First-principles data

We ran r2SCAN meta-GGA on the palladium silicide Pd4Si in Fdd2, #43 and found that its shear modulus μ is 23.4 GPa, its E-modulus is 66.8 GPa, its lateral contraction ratio ν is 0.43, its crystallographic density Dx is 9.90 g/cm3, its bulk modulus of elasticity is 152 GPa and its universal elastic anisotropy (AU) is 3.3. Experimentally, Pd4Si (amorphous) has a shear modulus of 35.5 GPa (293 K), a Young's modulus of 87 GPa, a Poisson's ratio of 0.416 (293 K), a density of 10.25 g/cm³ and a bulk modulus of 182 GPa (293 K).
When Ca2AgGa3 intermetallic in Cm, #8 is calculated with r2SCAN meta-GGA, the shear modulus μ is 35.3 GPa, the E-modulus is 87.9 GPa, the lateral contraction ratio ν is 0.24, the crystallographic density Dx is 5.13 g/cm3, the bulk modulus of elasticity is 56.5 GPa and the universal elastic anisotropy (AU) is 0.28.
We ran r2SCAN meta-GGA on the molybdenum manganese boride Mo2MnB2 in P4/mbm, #127 and found that its shear modulus μ is 191 GPa, its E-modulus is 466 GPa, its lateral contraction ratio ν is 0.22, its crystallographic density Dx is 8.36 g/cm3, its bulk modulus of elasticity is 276 GPa and its universal elastic anisotropy (AU) is 0.15.
When ScRhIrGa in F-43m is calculated with r2SCAN meta-GGA, the shear modulus μ is 95.2 GPa, the E-modulus is 246 GPa, the lateral contraction ratio ν is 0.29, the crystallographic density Dx is 11.4 g/cm3, the bulk modulus of elasticity is 196 GPa and the universal elastic anisotropy (AU) is 0.04.
When NiS2O6F2 in P-3, #147 is calculated with r2SCAN+U+rVV10, the shear modulus μ is 21.7 GPa, the E-modulus is 50.8 GPa, the lateral contraction ratio ν is 0.17, the crystallographic density Dx is 3.08 g/cm3, the bulk modulus of elasticity is 24.7 GPa and the universal elastic anisotropy (AU) is 1.3.
When CaGa2Al6 intermetallic in P4/mmm, #123 is calculated with r2SCAN meta-GGA, the shear modulus μ is 40.0 GPa, the E-modulus is 102 GPa, the lateral contraction ratio ν is 0.28, the crystallographic density Dx is 3.50 g/cm3, the bulk modulus of elasticity is 75.6 GPa and the universal elastic anisotropy (AU) is 0.23.
When TiPdZn intermetallic in P-3m1, #164 is calculated with r2SCAN meta-GGA, the shear modulus μ is 43.0 GPa, the E-modulus is 118 GPa, the lateral contraction ratio ν is 0.37, the crystallographic density Dx is 8.07 g/cm3, the bulk modulus of elasticity is 148 GPa and the universal elastic anisotropy (AU) is 1.8.
We ran r2SCAN meta-GGA on Ba3ZnON2 in P4/mmm, #123 and found that its shear modulus μ is 29.6 GPa, its E-modulus is 77.0 GPa, its lateral contraction ratio ν is 0.30, its crystallographic density Dx is 5.60 g/cm3, its bulk modulus of elasticity is 62.5 GPa and its universal elastic anisotropy (AU) is 0.63.
We ran r2SCAN meta-GGA on the sodium erbium oxide NaErO2 in C2/c, #15 and found that its shear modulus μ is 71.0 GPa, its E-modulus is 175 GPa, its lateral contraction ratio ν is 0.23, its crystallographic density Dx is 7.03 g/cm3, its bulk modulus of elasticity is 103 GPa and its universal elastic anisotropy (AU) is 0.53.
We ran r2SCAN+rVV10 on Ag2MgSiSe4 in I-42m, #121 and found that its shear modulus μ is 13.7 GPa, its E-modulus is 38.1 GPa, its lateral contraction ratio ν is 0.39, its crystallographic density Dx is 4.89 g/cm3, its bulk modulus of elasticity is 56.7 GPa and its universal elastic anisotropy (AU) is 0.45.
We ran r2SCAN+U on Mn3Fe2V(PO4)6 in P1, #1 and found that its shear modulus μ is 55.2 GPa, its E-modulus is 146 GPa, its lateral contraction ratio ν is 0.32, its crystallographic density Dx is 3.47 g/cm3, its bulk modulus of elasticity is 134 GPa and its universal elastic anisotropy (AU) is 0.24.
We ran r2SCAN meta-GGA on Mg2PtAu intermetallic in P4/mmm, #123 and found that its shear modulus μ is 31.0 GPa, its E-modulus is 84.9 GPa, its lateral contraction ratio ν is 0.37, its crystallographic density Dx is 11.1 g/cm3, its bulk modulus of elasticity is 110 GPa and its universal elastic anisotropy (AU) is 6.7.